| formula | space group | case | functional | calculated band gap E_g [eV] |
|---|---|---|---|---|
| monoclinic GeNa2PbSe4 | Cm | - | HSE | 2.17 |
| trigonal ordered HfSe0.75S1.25 | P3m1 | - | sX-LDA | 1.07 |
| MgYPt2 | P4/mmm | - | GGA-PBEsol | 0.00 |
| rhombohedral AlSSi | R-3m | under an applied pressure of 2 GPa | PBE0 | 2.06 |